DFT results

Crystal & Space group & Case & Method & Remark & Result \\
\hline
hexagonal MoWTe$_{4}$ & P-6m2 & - & WC & doubtful & hole effective mass m$_{h}$* harmonically averaged over directions 1.274 m_0 \\
trigonal W$_{5}$TaCN$_{5}$ & P3m1 & at the lattice parameters of TaNb$_{5}$CN$_{5}$ & DFT (PBEsol) & - & density of states within about 0.4 eV of the Fermi energy 0.521 states/eV per atom \\